BaGeO₃ (space group P1̄, triclinic), gap: HSE06, wavelength: 589, thickness: 500 by r2SCAN+rVV10 -> computed Kane energy of the transition across the least direct gap 0.10 eV
Cs₃Na₂LiSb₂ (space group P6₃/mmc, hexagonal), gap: HSE06, wavelength: 589, thickness: 50 by r2SCAN -> computed Kane energy of the transition across the least direct gap 0.00 eV
Sr₃SnTe₄ (space group I4/mmm, tetragonal), gap: HSE06, wavelength: 589, thickness: 500 by r2SCAN -> computed Kane energy of the transition across the least direct gap 3.52 eV
Mg₃InAs₃ (space group C222₁, orthorhombic) by r2SCAN -> computed Kane energy of the transition across the least direct gap 2.74 eV, computed height of the onset of absorption above the band gap 0.09 eV
paraelectric SbSI by r2SCAN+D4 -> computed Kane energy of the transition across the least direct gap 0.21 eV, computed height of the onset of absorption above the band gap 0.13 eV
KLiSe (space group P4/nmm, tetragonal) by r2SCAN -> computed Kane energy of the transition across the least direct gap 4.82 eV
SrAsH (space group R3m, rhombohedral) by r2SCAN -> computed Kane energy of the transition across the least direct gap 1.65 eV, computed height of the onset of absorption above the band gap 1.00 eV
K₂Sb₂B₂O₇ (space group P3̄m1, trigonal), gap: HSE06, wavelength: 589, thickness: 500 by r2SCAN+rVV10 -> computed Kane energy of the transition across the least direct gap 0.40 eV
HfSnS₃ (space group Pnma, orthorhombic), gap: G0W0, wavelength: 589, thickness: 500 by r2SCAN -> computed Kane energy of the transition across the least direct gap 0.06 eV
CsAuSe₃ (space group C2/c, monoclinic) by r2SCAN+rVV10 -> computed Kane energy of the transition across the least direct gap 0.33 eV
KAuBr₂ (space group I4/mcm, tetragonal) by r2SCAN+rVV10 -> computed Kane energy of the transition across the least direct gap 0.46 eV
Y₆PtBr₁₀ (space group P1̄, triclinic) by r2SCAN+rVV10 -> computed Kane energy of the transition across the least direct gap 0.37 eV
La₄Ge₃S₁₂ (space group R3c, rhombohedral) by r2SCAN+rVV10 -> computed Kane energy of the transition across the least direct gap 0.00 eV
ScSBr (space group Pmmn, orthorhombic) by r2SCAN -> computed Kane energy of the transition across the least direct gap 0.00 eV
KNaAu₂H₆ (space group Cmme, orthorhombic) by r2SCAN -> computed Kane energy of the transition across the least direct gap 3.99 eV
Li₂Tl₂SiO₄ (space group C2, monoclinic), gap: G0W0, wavelength: 589, thickness: 500 by r2SCAN -> computed Kane energy of the transition across the least direct gap 0.63 eV
LiCuCO3 (space group Cmcm) by r2SCAN+rVV10 -> computed Kane energy of the transition across the least direct gap 0.00 eV
CsGaO2 (space group I-42d), gap: HSE06, wavelength: 589, thickness: 500 by r2SCAN -> computed Kane energy of the transition across the least direct gap 0.62 eV
SiP₂OF₂ (space group P1̄, triclinic) by r2SCAN+rVV10 -> computed Kane energy of the transition across the least direct gap 0.00 eV
K₃Hg₆Sn₄F₂₃ (space group C2/m, monoclinic) by r2SCAN -> computed Kane energy of the transition across the least direct gap 2.05 eV
SrGa2SbH2 (space group Cm) by r2SCAN -> computed Kane energy of the transition across the least direct gap 13.40 eV, computed height of the onset of absorption above the band gap 0.05 eV
RbPt₂S₃ (space group R3̄m, rhombohedral) by r2SCAN+rVV10 -> computed Kane energy of the transition across the least direct gap 0.28 eV, computed height of the onset of absorption above the band gap 0.06 eV
HfGeTe4 (space group Cmc21) by r2SCAN+rVV10 -> computed Kane energy of the transition across the least direct gap 0.04 eV, computed height of the onset of absorption above the band gap 0.42 eV
half-Heusler LuPtSb (space group F4̄3m, cubic) by r2SCAN+rVV10 -> computed Kane energy of the transition across the least direct gap 7.58 eV, computed height of the onset of absorption above the band gap 0.16 eV